First-principles data

At the hybrid DFT (HSE06) level, a neutral Ta-site vacancy (site 1 of 3) in ordered Ta1.5Nb0.5TiC3 in P3m1, trigonal (48-atom cell, μ_i = μ_i(pure element)) (remark: doubtful: it includes the strain energy of another functional's geometry) shows a formation energy of 4.8 eV.

At the optB88-vdW level, a neutral Sc-on-Sn antisite in Sc3SnCN in P-3m1 (36-atom cell, from the pure elements) (remark: doubtful: it includes the strain energy of another functional's geometry) shows a formation energy of 1.4 eV.

According to PET-OMat-S (machine-learned potential), neutral interstitial Ni in Zn5Ni3La2 in P-4m2, tetragonal (30-atom cell, μ_i = μ_i(pure element)) has a formation energy of 0.2 eV.

According to DFT (PBEsol), a neutral Be-site vacancy in Al2BeTe4 in I-4, tetragonal (35-atom cell, μ_i = μ_i(pure element)) has a formation energy of 1.7 eV.

At the DFT (r2SCAN) level, neutral antisite Si on the Ti sublattice (site 1 of 2) in VTi2Si3 in Amm2, orthorhombic (36-atom cell, μ_i = μ_i(pure element)) shows a formation energy of 0.9 eV.

At the SevenNet-0 (machine-learned potential) level, a neutral Mg-on-Cu antisite (14-fold site) in Mg5RhCu4 in P4/mmm (40-atom cell, from the pure elements) shows a formation energy of 0.4 eV.

According to MACE-MPA-0 (machine-learned potential), a neutral O interstitial in SrPdAg4 in P-6m2 (36-atom cell, from the pure elements) has a formation energy of -1.9 eV.

At the PET-OMat-S (machine-learned potential) level, a neutral H-site vacancy (1-fold site) in PtSr2H4 in I4/mmm, tetragonal (35-atom cell, μ_i = μ_i(pure element)) shows a formation energy of 1.6 eV.